{"formula": "Hf2ZrS2Se4", "sg": "C2/m", "xc": "optB88-vdW", "remark": "doubtful: it includes the strain energy of another functional's geometry", "enthalpy of formation [eV/atom]": -1.52}
{"formula": "CsZnTlF4", "sg": "I4mm", "xc": "PBEsol", "enthalpy of formation [eV/atom]": -2.28}
{"formula": "AlB2-type TiB₂", "sg": "P6/mmm", "xc": "PET-OMAD-S (machine-learned potential)", "enthalpy of formation [eV/atom]": -1.13, "experiment": "formation enthalpy = -77.4 kcal/mol, or -1.12 eV/atom (298 K, oxygen bomb calorimetry)"}
{"formula": "rhombohedral Rb₂AuCl", "sg": "R-3m", "xc": "TPSS", "enthalpy of formation [eV/atom]": -1.03}
{"formula": "AgSn2Sb", "sg": "R-3m", "xc": "r2SCAN", "enthalpy of formation [eV/atom]": 0.13}
{"formula": "InNbO4", "sg": "P2/c", "xc": "OFR2", "enthalpy of formation [eV/atom]": -2.38}
{"formula": "orthorhombic ScSi", "sg": "Pnma", "xc": "r²SCAN-L", "enthalpy of formation [eV/atom]": -0.80}
{"formula": "trigonal Cd₂ZrN₂", "sg": "P-3m1", "xc": "LDA", "enthalpy of formation [eV/atom]": -0.95}
{"formula": "B2NP", "sg": "Pmn21", "xc": "PET-OMat-S (machine-learned potential)", "enthalpy of formation [eV/atom]": -0.36}
{"formula": "PtIr2CuAl4", "sg": "P4mm", "xc": "MS-PBEl", "remark": "doubtful: it includes the strain energy of another functional's geometry", "enthalpy of formation [eV/atom]": -0.82}
{"formula": "InAl2P2Sb", "sg": "I-4m2", "xc": "LDA", "enthalpy of formation [eV/atom]": -0.29}
{"formula": "tetragonal Au₄CuGaAs", "sg": "P4/mmm", "xc": "LDA", "remark": "doubtful: it includes the strain energy of another functional's geometry", "enthalpy of formation [eV/atom]": 0.07}
{"formula": "orthorhombic K₂AuBr₂Cl₂", "sg": "Cmmm", "xc": "r2SCAN", "enthalpy of formation [eV/atom]": -1.39}
{"formula": "rhombohedral Si₄GePt₃", "sg": "R3", "xc": "rMS-RPBEl", "enthalpy of formation [eV/atom]": -0.16}
{"formula": "cubic CuGa₇", "sg": "Fm-3m", "xc": "PBEsol", "enthalpy of formation [eV/atom]": 0.05}
{"formula": "hexagonal Ni₆GeSi₂", "sg": "P-6", "xc": "r2SCAN", "enthalpy of formation [eV/atom]": -0.44}
{"formula": "monoclinic Li₂MgGeSe₂S₂", "sg": "C2", "xc": "WC", "enthalpy of formation [eV/atom]": -0.97}
{"formula": "PbTaNbO6", "sg": "Cm", "xc": "r2SCAN", "enthalpy of formation [eV/atom]": -2.65}
{"formula": "cubic Rb₂TaCl₆", "sg": "Fm-3m", "xc": "r²SCAN+SOC", "enthalpy of formation [eV/atom]": -1.91, "experiment": "Rb2TaCl6 (phase not stated): formation enthalpy = -1669 kJ/mol (single crystal, 298 K)"}
{"formula": "trigonal MoPt₂Au₂", "sg": "P-3m1", "xc": "r2SCAN", "enthalpy of formation [eV/atom]": -0.09}
{"formula": "tetragonal AuPdSn", "sg": "P4/nmm", "xc": "vdW-DF-C09", "enthalpy of formation [eV/atom]": -0.27}
{"formula": "Li2YO6I", "sg": "R-3", "xc": "SevenNet-0+D3(BJ) (machine-learned potential)", "enthalpy of formation [eV/atom]": -1.92}
{"formula": "cubic CoMn₇", "sg": "Fm-3m", "xc": "PBEsol", "enthalpy of formation [eV/atom]": -0.01}
{"formula": "tetragonal In₂SiO", "sg": "I-42d", "xc": "r2SCAN", "enthalpy of formation [eV/atom]": -0.48}
{"formula": "BaPt2Au3", "sg": "Cmmm", "xc": "HSE06", "enthalpy of formation [eV/atom]": -0.55}
{"formula": "hexagonal Sc₂HfZn₆", "sg": "P6/mmm", "xc": "PBEsol", "enthalpy of formation [eV/atom]": -0.34}
{"formula": "KNaH4N2", "sg": "Pm", "xc": "HSE06", "remark": "doubtful: it includes the strain energy of another functional's geometry", "enthalpy of formation [eV/atom]": -0.33}
{"formula": "Ba2ZnO2Cl2", "sg": "C2/m", "xc": "WC", "remark": "doubtful: it includes the strain energy of another functional's geometry", "enthalpy of formation [eV/atom]": -2.30}
{"formula": "rhombohedral BaSrPtZn", "sg": "R3m", "xc": "r2SCAN", "enthalpy of formation [eV/atom]": -0.63}
{"formula": "tetragonal MgIn₂SiN₄", "sg": "I-42m", "xc": "r2SCAN", "enthalpy of formation [eV/atom]": -0.67}
{"formula": "monoclinic Ge₂Si₃C₃", "sg": "Pm", "xc": "LDA", "enthalpy of formation [eV/atom]": 0.27}
{"formula": "Pb2AlTaO6", "sg": "Pmm2", "xc": "HSE06", "enthalpy of formation [eV/atom]": -2.27}